| Formula | Symmetry | System | Theory | Result |
|---|---|---|---|---|
| Ni2ScZn | P4/mmm, no. 123 | point defect Vac(Ni)^×, 32-atom cell | DFT (r2SCAN) | density of states within about 0.4 eV of the Fermi level 0.425 states/eV per atom |
| Mg2Sc3Hf | P4/mmm | - | SOGGA | density of states within about 0.4 eV of the Fermi level 1.107 states/eV per atom |
| MgNi2O4 | Cmcm, no. 63 | - | DFT (PBEsol) | density of states within about 0.4 eV of the Fermi level 0.461 states/eV per atom; spin polarisation near the Fermi level -2.98 %; largest spin moment on one atom 0.674 μB |
| Pt3RhSi4Sr2 | P-4m2, no. 115 | point defect La(Sr), 1 in 8 | hybrid DFT (HSE06) | density of states within about 0.4 eV of the Fermi level 0.351 states/eV per atom |
| D022 Al3Ti | I4/mmm, no. 139 | point defect Ag(Ti), 1 in 16 | hybrid DFT (HSE06) | density of states within about 0.4 eV of the Fermi level 0.324 states/eV per atom |
| Al2MgPt9 | P4/mmm, no. 123 | point defect Vac(Pt)^× (site 1 of 4), 48-atom cell | DFT (r2SCAN) | density of states within about 0.4 eV of the Fermi level 0.636 states/eV per atom |
| C2Hf5N4Ti | C2/m, no. 12 | point defect Zr(Hf) (site 2 of 3), 10% Zr | DFT (PBEsol) | density of states within about 0.4 eV of the Fermi level 0.278 states/eV per atom |
| Mo3Se8Ti | Pmm2, no. 25 | point defect Ti(Mo)^× (site 3 of 3), 48-atom cell | r²SCAN+rVV10 | density of states within about 0.4 eV of the Fermi level 0.435 states/eV per atom |
| Ag2Pd5Te | I4mm, no. 107 | point defect Vac(Te)^×, 32-atom cell | hybrid DFT (HSE06) | density of states within about 0.4 eV of the Fermi level 0.347 states/eV per atom |
| Nb5Ru | P4/mmm, no. 123 | point defect Vac(Nb)^× (site 1 of 3), 24-atom cell | hybrid DFT (HSE06) | density of states within about 0.4 eV of the Fermi level 0.629 states/eV per atom |
| C6GeSi6Sn | Cm, no. 8 | point defect Li(i)^×, 42-atom cell | OFR2 | density of states within about 0.4 eV of the Fermi level 0.107 states/eV per atom |
| In5ScZr4 | P4/mmm, no. 123 | point defect Vac(In)^× (site 2 of 3), 40-atom cell | DFT (r2SCAN) | density of states within about 0.4 eV of the Fermi level 0.664 states/eV per atom |